Compound	Functional	Remark	log₁₀ of the desorption rate coefficient in s⁻¹ at 200 °C	log₁₀ of the desorption rate coefficient in s⁻¹ at 300 °C	log₁₀ of the desorption rate coefficient in s⁻¹ at 400 °C
MoI3(ads) on the mixed Mo–Si termination of tetragonal MoSi2(110)	detailed balance with unit sticking on r²SCAN+rVV10//rev-vdW-DF2	the same calculation in rev-vdW-DF2 missed its lab check on binding energies	-39.6	-29.4	-22.3
ScI3 adsorbed on Al/Sc-terminated Al3Sc(111)	detailed balance with unit sticking on RPBE//rev-vdW-DF2	the same calculation in rev-vdW-DF2 missed its lab check on binding energies	-4.9	-1.0	1.7
CH2NH adsorbed on Ni/Si-terminated NiSi(111)	detailed balance with unit sticking on optB88-vdW//rev-vdW-DF2	the same calculation in rev-vdW-DF2 missed its lab check on binding energies	-6.4	-2.2	0.8
MoOCl adsorbed on the Si-terminated Mo3Si(110) surface	detailed balance with unit sticking on optB88-vdW//rev-vdW-DF2	the same calculation in rev-vdW-DF2 missed its lab check on binding energies	-35.0	-25.7	-19.2
cyclo[C(CHCH3)CHCHCHCH] ring adsorbed on Si-terminated IrSi(011) (b < a < c setting)	detailed balance with unit sticking on rev-vdW-DF2	this method missed its lab check on binding energies	-4.1	0.0	2.8
TaBr3 adsorbate on an ε-TaN(10-11) slab with N termination	detailed balance with unit sticking on optB88-vdW//rev-vdW-DF2	the same calculation in rev-vdW-DF2 missed its lab check on binding energies	-43.9	-32.9	-25.3
Al(N(CH3)2)2Cp adsorbed on Al-terminated Al3Ta(110)	detailed balance with unit sticking on RPBE//rev-vdW-DF2	the same calculation in rev-vdW-DF2 missed its lab check on binding energies	11.1	12.8	14.0
MoOBr2 adsorbed on Mo/N-terminated β-Mo2N(001)	detailed balance with unit sticking on rev-vdW-DF2	this method missed its lab check on binding energies; some starts fell apart, so it may be short-lived	-32.1	-23.2	-17.0
CH3NCH2 adsorbed on the Si-terminated CoSi2(111) surface	detailed balance with unit sticking on r²SCAN+rVV10//rev-vdW-DF2	the same calculation in rev-vdW-DF2 missed its lab check on binding energies	0.3	3.4	5.6
cyclo[CH(SiI3)CHCHCHCH] adsorbed on δ-phase Ni2Si(100) with Ni termination (axes b < a < c)	detailed balance with unit sticking on r²SCAN+rVV10//rev-vdW-DF2	the same calculation in rev-vdW-DF2 missed its lab check on binding energies	-11.3	-5.9	-2.2
AlH3(N(CH3)3) adsorbed on Al-terminated Al3Ti(110)	detailed balance with unit sticking on r²SCAN+rVV10//rev-vdW-DF2	the same calculation in rev-vdW-DF2 missed its lab check on binding energies	0.4	3.4	5.5
RuCp2 adsorbed on Ru(10-15)	detailed balance with unit sticking on r²SCAN+rVV10//rev-vdW-DF2	the same calculation in rev-vdW-DF2 missed its lab check on binding energies; some starts fell apart, so it may be short-lived	-25.1	-17.8	-12.8
ZrBr3 adsorbed on Si-terminated ZrSi2(021) (axes c < a < b)	detailed balance with unit sticking on optB88-vdW//rev-vdW-DF2	the same calculation in rev-vdW-DF2 missed its lab check on binding energies	-18.6	-12.2	-7.8
Al/Rh-terminated RhAl(110) with adsorbed CH3C(CH2)OH	detailed balance with unit sticking on r²SCAN+rVV10//rev-vdW-DF2	the same calculation in rev-vdW-DF2 missed its lab check on binding energies	4.6	6.9	8.5
AlCpCl2 adsorbed on Al-terminated RuAl(100)	detailed balance with unit sticking on optB88-vdW//rev-vdW-DF2	the same calculation in rev-vdW-DF2 missed its lab check on binding energies	-9.0	-4.4	-1.2
CH2CHCHO adsorbed on Ni(111)	detailed balance with unit sticking on rev-vdW-DF2	this method missed its lab check on binding energies	-0.7	2.6	4.9
SiBr2 on Mo(111)	detailed balance with unit sticking on RPBE//rev-vdW-DF2	the same calculation in rev-vdW-DF2 missed its lab check on binding energies	-12.6	-7.5	-4.0
Cu(111)-adsorbed SiH3OCH(CH2N(CH3)2)(CH3)	detailed balance with unit sticking on optB88-vdW//rev-vdW-DF2	the same calculation in rev-vdW-DF2 missed its lab check on binding energies; some starts fell apart, so it may be short-lived	8.7	10.0	10.9
WOI on W(110)	detailed balance with unit sticking on optB88-vdW//rev-vdW-DF2	the same calculation in rev-vdW-DF2 missed its lab check on binding energies	-52.8	-40.3	-31.5
TiCl3 adsorbed on the TiSi2 (131) facet terminated by silicon and titanium (C54 structure, a axis shortest, c axis longest)	detailed balance with unit sticking on rev-vdW-DF2	this method missed its lab check on binding energies	-28.2	-20.2	-14.6
CH3 on Rh(211)	detailed balance with unit sticking on rev-vdW-DF2	this method missed its lab check on binding energies	-8.8	-4.5	-1.4
Co/Si-terminated CoSi(100) with adsorbed Si3H8	detailed balance with unit sticking on RPBE//rev-vdW-DF2	the same calculation in rev-vdW-DF2 missed its lab check on binding energies; an adsorbate has partly split; some starts fell apart, so it may be short-lived	-2.9	0.9	3.6
cyclo[CH2CH2CH2CH2CH2CH2] adsorbate on the Si-terminated (110) surface of Mo5Si3	detailed balance with unit sticking on r²SCAN+rVV10//rev-vdW-DF2	the same calculation in rev-vdW-DF2 missed its lab check on binding energies	10.2	11.0	11.5
SiBr3Cl adsorbed on the Si-terminated NbSi2(10-12) surface	detailed balance with unit sticking on rev-vdW-DF2	this method missed its lab check on binding energies	12.3	13.0	13.5
Al/Ni-terminated NiAl(110) with adsorbed CH3OH	detailed balance with unit sticking on optB88-vdW//rev-vdW-DF2	the same calculation in rev-vdW-DF2 missed its lab check on binding energies	8.5	9.7	10.6
atomic Br adsorbed on Si-terminated TiSi(210) (axes b < c < a)	detailed balance with unit sticking on optB88-vdW//rev-vdW-DF2	the same calculation in rev-vdW-DF2 missed its lab check on binding energies	-20.6	-14.6	-10.4
NiCl2 adsorbed on the Si-terminated NiSi2(111) surface	detailed balance with unit sticking on r²SCAN+rVV10//rev-vdW-DF2	the same calculation in rev-vdW-DF2 missed its lab check on binding energies	-12.3	-7.3	-3.9
SiF3N(CH3)2 adsorbed on Si-terminated MnP-type RhSi(011) (axes b < a < c)	detailed balance with unit sticking on rev-vdW-DF2	this method missed its lab check on binding energies	9.5	10.9	11.9
Hf(CH3)2Cp2 adsorbed on Hf/N-terminated HfN(100)	detailed balance with unit sticking on rev-vdW-DF2	this method missed its lab check on binding energies; the program warned about an electronic state	6.6	8.5	9.7
cyclo-CH2CH2CH2CHCH adsorbed on Co(0001)	detailed balance with unit sticking on rev-vdW-DF2	this method missed its lab check on binding energies	5.4	7.5	9.0